First-principles data

[MACE-MPA-0 (machine-learned potential)] Y2HfSiO7 (space group Cm): average volume per atom = 14.9 Å³/atom